Computed values

tetragonal Mg3Sn2O5 (I4/mmm, no. 139) by DFT (PBE) -> hole eff. mass (directional harmonic avg.) 0.838 mₑ, C11 171.0 GPa, C12 -15.10 GPa, C13 11.95 GPa, C33 17.46 GPa